Simulation summary

- Sr2ZnO2Cl2 in I4/mmm: DFT (PBEsol) lowest optical phonon at the zone centre (negative if imaginary) 91.33 cm⁻¹
- NaInP2Se3S3 in P1, #1: rev-vdW-DF2 mean electron effective mass 0.34 electron masses
- InTlBi2 in I-42d: r²SCAN+SOC volume 40.4 Å³ per atom
- Ni2Ge (nickel germanide) in P63/mmc, #194, +2% (0001) biaxial strain: HSE06 hybrid DFT lowest optical phonon at the zone centre (negative if imaginary) 91.63 cm⁻¹
- MoI6 (molybdenum iodide) in R-3, #148, under an applied pressure of 8 GPa: rVV10 calculated band gap 0.00 eV
- Ag6Au2Te3Se in R3, #146: r2SCAN meta-GGA formation energy -0.09 eV per atom
- VNiSi (vanadium nickel silicide) in C2/m, #12, lattice fixed to that of TaNiSi: DFT (PBEsol) calculated band gap 0.00 eV
- Rb2OsO2F4 in C2/m, #12: SevenNet-l3i5 (machine-learned potential) (remark: without LO-TO splitting) highest zone-center phonon frequency 917 cm⁻¹
- B2NP in R3m, #160, +1.5% (10-10) biaxial strain: GFN1-xTB (tight binding) energy relative to the unstrained cell 6.661 meV/atom, mean in-plane stress, positive in tension 7.742 GPa
- Ta2Ti3Ge (tantalum titanium germanide) in R-3m, #166: MACE-MPA-0 (machine-learned potential) shear modulus (Hill average) 43.02 GPa, Young's modulus (Hill average) 115.9 GPa, elastic constant C11 159.4 GPa, elastic constant C12 96.09 GPa, elastic constant C13 108.2 GPa, elastic constant C33 212.1 GPa
- CaBiSe3 in C2/m: r2SCAN meta-GGA (remark: without LO-TO splitting) highest zone-center phonon frequency 214 cm⁻¹
- KIrSe2 (potassium iridium selenide) in P-3m1, #164: HSE06 hybrid DFT calculated smallest direct gap 2.218 eV, hole mass (harmonic mean over directions) 1.002 m_e
- LaScTa2O8 (lanthanum scandium tantalum oxide) in C2, #5: r2SCAN meta-GGA volume 12.4 Å³ per atom
- SrAg2PbCl6 (strontium silver lead chloride) in R-3, #148, under uniaxial strain of +1.5% in the [1-100] direction: r²SCAN+rVV10 volume 28.5 Å³ per atom
- Mo3N2 (molybdenum nitride) in R-3c, #167: PET-OMat-S (machine-learned potential) formation energy -0.33 eV per atom
- Be2CdPbSe4 in I-4: DFT (PBEsol) lowest optical phonon at the zone centre (negative if imaginary) 43.12 cm⁻¹, mean electronic relative permittivity 8.616, long-wavelength refractive index (mean over directions) 2.935